Calculated properties

At the DFT-PBEsol level, wurtzite AlN doped with 4.17% In on the cation sites (zero external stress, single Al46In2N48 SQS cell, concerted ferroelectric switching via layered hexagonal geometry) (remark: not checked against measurements) shows a switching barrier of 217.0 meV per formula unit, an energy of the reversed state relative to the start, with the dopants left in place of 0.0 meV per formula unit and a spontaneous polarization (half the charge switched along c) of 132.9 μC/cm².

At the r²SCAN+rVV10 level, w-AlN with mutually compensating cation and nitrogen vacancies (4.17% and 4.17% of the respective sublattices) (Al46N46 cell relaxed to zero stress, P reversal in 48 f.u., lowest-energy path obtained with no constraints imposed) (remark: not checked against measurements) shows a switching barrier of 53.3 meV per formula unit.

At the DFT-r2SCAN level, HfO2:Te (Pca2₁, Te on 3.12% of cation sites) (zero stress, single Hf31TeO64 SQS, homogeneous polarization switching via the tetragonal phase) (remark: not checked against measurements) shows a switching barrier of 93.9 meV per formula unit, an energy of the reversed state relative to the start, with the dopants left in place of 0.1 meV per formula unit and a spontaneous polarization (half the charge switched along c) of 49.9 μC/cm².

At the DFT-PBEsol level, wurtzite AlN doped with 25% Sc on the cation sites ((0001) film, equibiaxial strain -2%, one SQS realization (Al36Sc12N48), lowest unconstrained path found for polarization switching in 48 f.u.) (remark: not checked against measurements) shows a switching barrier of 83.4 meV per formula unit.

According to DFT (LDA), wurtzite GaN doped with 33.3% Y on the cation sites ((0001) film, equibiaxial strain +3%, one SQS realization (Ga32Y16N48), lowest unconstrained path found for polarization switching in 48 f.u.) (remark: not checked against measurements) has a switching barrier of 49.1 meV per formula unit.

At the r²SCAN+rVV10 level, wurtzite GaN doped with 8.33% Sc on the cation sites ((0001) film, +3% biaxial strain, Ga44Sc4N48 SQS cell, homogeneous polarization switching via the h-BN-like structure) (remark: not checked against measurements) shows a switching barrier of 368.1 meV per formula unit and an energy of the reversed state relative to the start, with the dopants left in place of 0.0 meV per formula unit.

According to HSE06 on r²SCAN+rVV10 geometries, HfO2:Ce (Pca2₁, Ce on 6.25% of cation sites) ((001) film, equibiaxial strain +2%, one SQS realization (Hf30Ce2O64), lowest unconstrained path found for polarization switching in 32 f.u.) (remark: not checked against measurements; the path passes a structure below both polar states; its saddle is one of uniform reversal) has a switching barrier of 10.1 meV per formula unit.

According to HSE06 on r²SCAN+rVV10 geometries, polar orthorhombic (Pca21) HfO2 ((111)-oriented film under -3% epitaxial (biaxial) strain, coherent polarization switching through the tetragonal phase) (remark: not checked against measurements; the tetragonal structure is distorted) has a switching barrier of 28.6 meV per formula unit.

At the DFT-r2SCAN level, polar orthorhombic (Pca21) ZrO2 with Ca on 3.12% of the cation sites and compensating vacancies on 1.56% of the O sites ((111) film at -3% biaxial strain, one quasi-random Zr31CaO63 cell, uniform polarization reversal with oxygen crossing the cation planes, through Pbcm) (remark: not checked against measurements) shows a switching barrier of 120.3 meV per formula unit, an energy of the reversed state relative to the start, with the dopants left in place of 1.0 meV per formula unit and a spontaneous polarization (half the charge switched along c) of 65.6 μC/cm².

According to r²SCAN+rVV10, polar o-Hf0.5Zr0.5O2 with 6.25% of the cations replaced by Ga and 1.56% of the O sites left vacant as compensation (-2% biaxially strained (001) film, disorder represented by a single Hf15Zr15Ga2O63 SQS, concerted polarization flip along the tetragonal pathway) (remark: not checked against measurements) has a switching barrier of 56.7 meV per formula unit, an energy of the reversed state relative to the start, with the dopants left in place of 38.9 meV per formula unit and a spontaneous polarization (half the charge switched along c) of 52.4 μC/cm².

According to DFT-PBEsol, wz-GaN:Zn,Zr with 4.17% Zn and 4.17% Zr as percentages of all cation sites (0 GPa, one Ga44Zn2Zr2N48 quasirandom supercell, lowest of the unconstrained ferroelectric switching paths found, 48 formula units) (remark: not checked against measurements) has a switching barrier of 109.1 meV per formula unit.

According to HSE06 on r²SCAN+rVV10 geometries, polar orthorhombic (Pca21) HfO2 with Zr on 50% of the cation sites (stress-free, one quasi-random Hf16Zr16O64 cell, uniform polarization reversal with the polar and spacer layers swapping roles) (remark: not checked against measurements; may be too low, as this method's own top may lie elsewhere; another path to the same state is lower) has a switching barrier of 50.3 meV per formula unit.

According to DFT-r2SCAN, polar o-HfO2 with 3.12% of the cations replaced by Sr and 1.56% of the O sites left vacant as compensation (+2% biaxially strained (111) film, disorder represented by a single Hf31SrO63 SQS, concerted polarization flip along the tetragonal pathway) (remark: not checked against measurements; the tetragonal structure is no minimum here, so the path may pass by others) has a switching barrier of 49.5 meV per formula unit, an energy of the reversed state relative to the start, with the dopants left in place of 18.0 meV per formula unit and a spontaneous polarization (half the charge switched along c) of 41.8 μC/cm².

At the r²SCAN+rVV10 level, polar orthorhombic (Pca21) Hf0.5Zr0.5O2 with Ca on 3.12% of the cation sites and compensating vacancies on 1.56% of the O sites ((111) film at 0% biaxial strain, one quasi-random Zr16Hf15CaO63 cell, uniform polarization reversal with the polar and spacer layers swapping roles) (remark: not checked against measurements) shows a switching barrier of 54.9 meV per formula unit, an energy of the reversed state relative to the start, with the dopants left in place of 17.3 meV per formula unit, a spontaneous polarization (half the charge switched along c) of 49.6 μC/cm² and a spontaneous polarization (normal to the film) of 28.9 μC/cm².

According to r²SCAN+rVV10, polar o-phase ZrO2 (Pca2_1) doped with Ca on 3.12% of cation sites, with 1.56% of the O sites vacant for charge compensation and a further 1.56% vacant uncompensated (zero stress, single Zr31CaO62 SQS, homogeneous polarization switching via the tetragonal phase) (remark: not checked against measurements) has a switching barrier of 38.0 meV per formula unit, an energy of the reversed state relative to the start, with the dopants left in place of 22.2 meV per formula unit and a spontaneous polarization (half the charge switched along c) of 48.6 μC/cm².

At the DFT-r2SCAN level, wz-GaN:Ca,Ta with 4.17% Ca and 2.08% Ta as percentages of all cation sites (0 GPa, one Ga45Ca2TaN48 quasirandom supercell, lowest of the unconstrained ferroelectric switching paths found, 48 formula units) (remark: not checked against measurements) shows a switching barrier of 106.3 meV per formula unit.